MACE-MPA-0 (machine-learned potential) run on Bi2InS4I (010) surface in C2/m, 3.9 Å film finished: surface energy per unit area = 0.13 J m-2